Computed values

| Compound | Symmetry | System | Method | Electron work function [eV] |
|---|---|---|---|---|
| Hf2Ti2C3N (11-20) surface | R-3m | t_film = 6.3 Å | DFT-PBEsol | 3.39 |
| Ag2CuSbSe4 (100) surface | I-42m | t_film = 8.6 Å | rev-vdW-DF2 | 5.02 |
| Fe4PtNi | - | (110)-oriented film, ca. 8 Å thick, in the ordered crystal's own setting, outermost Fe sites occupied by Co | HSEsol | 4.56 |
| Nb3IrPt2 (110) surface | P4/mmm | t_film = 6.0 Å | DFT-HSE06 | 4.46 |
| NbCuSn (010) surface | Pnma | t_film = 7.8 Å | DFT-HSE06 | 4.23 |
| Ti2TaMo3 | - | (110) film, about 9 Å thick, with W for the outermost Ti | vdW-DF2 | 4.32 |
| V3W5 | P4/mmm | (110) surface, 6.5 Å film | DFT-PBEsol | 4.92 |
| YAu2Al2 (100) surface | I4/mmm | t_film = 6.1 Å | DFT-PBEsol | 4.07 |